Calculated properties

When MgScCu2 [Fm-3m] is calculated with optB88-vdW, the N(E) within ~0.2 eV of EF is 0.701 states/eV per atom and the mean Fermi velocity ⟨vF⟩ is 4.867 10⁵ m/s. We ran r²SCAN on SrPt2B [P3212] and found that its lattice parameter along the a axis is 5.662 angstrom and its lattice parameter c is 7.536 angstrom. We ran r2SCAN+D3(BJ) on a 2D slab of SnPtS3Se [Cm] (1 layer) and found that its mean nearest-neighbor separation is 2.458 angstrom, its distance between the outermost atomic planes is 3.132 angstrom, its lattice parameter along the a axis is 3.637 angstrom and its b-axis length is 12.50 angstrom. We ran rVV10 on NbFeSe2 [P21/c] and found that its minimum optical phonon frequency ω_min at the Γ point (imaginary modes negative) is 59.60 cm-1.